{"compound": "(NH4)2HAsO4", "space_group": "P21/c", "method": "r2SCAN+rVV10", "effective mass of holes in the b direction [m0]": 18, "hole effective mass m_h* at 10° from [001] [m0]": 20, "hole effective mass at 10 degrees from the direction perpendicular to the bc plane [m0]": 28}
{"compound": "AgSc2Y6", "space_group": "P4_2/mnm", "method": "DFT (r2SCAN)", "atomic volume [Å3/atom]": 30}
{"compound": "EuNiH3", "space_group": "Pm-3m", "method": "DFT (r2SCAN)", "H 1s electron count per atom (filled states)": 1.1, "centre of gravity of the occupied H 1s states with respect to the Fermi energy [eV]": -5.97}
{"compound": "Zn4AgPdLa2", "space_group": "Amm2", "method": "DFT (r2SCAN)", "Re(ε) at 633 nm": -2.6, "imaginary dielectric function ε_2(633 nm)": 21}
{"compound": "C7H14BiNO2S2", "space_group": "P2_1", "method": "r2SCAN+rVV10", "conduction-band density-of-states effective mass [m0]": 5.5, "conduction band effective density of states N_c at 300 K [per cm³]": 3.3e+20, "splitting between the lowest and second-lowest conduction bands [eV]": 0.07, "m_h* [m0]": 3.0, "m*_DOS,h [m0]": 7.1, "effective valence band density of states (300 K) [per cm³]": 4.8e+20}
{"compound": "Zn15Ag2Sc2", "space_group": "R-3m", "method": "DFT (r2SCAN)", "intensity reflection coefficient at 450 nm [%]": 57, "intensity reflection coefficient at 550 nm [%]": 53, "intensity reflection coefficient at 633 nm [%]": 54, "intensity reflection coefficient at 650 nm [%]": 55}
{"compound": "Mn3CoMgO8", "space_group": "R-3m", "method": "r2SCAN+U", "magnitude of e²qQ/h at the Co site [MHz]": 99.9, "highest zero-field quadrupole resonance frequency of the Co nuclei [MHz]": 19.8, "electric field gradient (EFG) V_zz at manganese nuclei [×10²¹ V/m²]": 3.17, "EFG asymmetry (Mn)": 0.41, "magnitude of e²qQ/h at the Mn site [MHz]": 25.3, "highest zero-field quadrupole resonance frequency of the Mn nuclei [MHz]": 7.36}
{"compound": "Zn9Ir2Sr", "space_group": "I4_1/amd", "method": "DFT (r2SCAN)", "absorption cross section per particle volume (C_abs/V) for a small sphere immersed in water, 400 to 700 nm [μm²/μm³]": 17, "absorption cross section per particle volume (C_abs/V) for a small sphere immersed in water, 700 to 1350 nm [μm²/μm³]": 4.4}
{"compound": "Sn2PtIrMg4", "space_group": "P-6m2", "system": "Mössbauer signal from 119Sn nuclei", "method": "DFT (r2SCAN)", "mean isomer shift δ with respect to CaSnO3 or SnO2 [mm/s]": 1.64}
{"compound": "Ni2Fe2W", "space_group": "C2/m", "method": "DFT (r2SCAN)", "NN Fe–Ni separation [Å]": 2.53, "NN W–Fe separation [Å]": 2.56}
{"compound": "CaBaGe", "space_group": "P4/nmm", "method": "DFT (r2SCAN)", "ratio of bulk to shear moduli (K/G)": 1.83, "longitudinal acoustic velocity [km s⁻¹]": 3.66, "v_t [km s⁻¹]": 2.06, "Debye velocity [km s⁻¹]": 2.29, "θ_Debye [K]": 210, "minimum phonon thermal conductivity [W/m-K]": 0.41}
{"compound": "AlMg3Sr", "space_group": "P2_1/m", "method": "DFT (r2SCAN)", "plasma frequency ω_p [eV]": 3.53, "√⟨v_F²⟩ [×10⁵ m/s]": 5.19, "electrical resistivity times electron MFP [×10⁻¹⁶ Ω m²]": 22.4, "lowest plasma frequency ω_p [eV]": 2.94, "maximum plasma energy ħω_p [eV]": 4.26, "best-axis ρλ [×10⁻¹⁶ Ω m²]": 17.1}
{"compound": "YPm3Tl4S8", "space_group": "R-3m", "method": "hybrid DFT (HSE06)", "remark": "4f levels left out", "calculated band gap in the presence of spin-orbit coupling [eV]": 2.12}
{"compound": "C24H40N2O12", "space_group": "P-1", "method": "r2SCAN+rVV10", "conduction-band density-of-states effective mass [m0]": 12, "conduction band effective density of states N_c at 300 K [per cm³]": 1e+21, "splitting between the lowest and second-lowest conduction bands [eV]": 1.56, "m_h* [m0]": 6.0, "m*_DOS,h [m0]": 8.5, "effective valence band density of states (300 K) [per cm³]": 6.2e+20}
{"compound": "Zn2RuZr3", "space_group": "P-3m1", "method": "DFT (r2SCAN)", "Zr 4d electron count per atom (filled states)": 3.3, "centre of gravity of the occupied Zr 4d states with respect to the Fermi energy [eV]": -2.17, "Ru 4d electron count per atom (filled states)": 7.3, "centre of gravity of the occupied Ru 4d states with respect to the Fermi energy [eV]": -2.72, "Zn 3d electron count per atom (filled states)": 9.9, "centre of gravity of the occupied Zn 3d states with respect to the Fermi energy [eV]": -7.52}
{"compound": "PaNa2Sb2Se6", "space_group": "C2/m", "method": "r2SCAN+rVV10", "NN Sb–Se separation [Å]": 2.83, "NN Pa–Se separation [Å]": 2.85, "NN Na–Se separation [Å]": 2.98}